DFT results

| Compound | Space group | System | Functional | Remark | Result |
|---|---|---|---|---|---|
| Be3CdS3Se | R3m | - | HSE03 | - | computed band gap 1.45 eV |
| ordered KTa0.5Nb0.5O3 | Fm-3m | neutral K-site vacancy, 40-site supercell | DFT (PBEsol) | doubtful | total magnetization of the cell 0.015 μB; largest atomic spin magnetic moment 0.001 μB |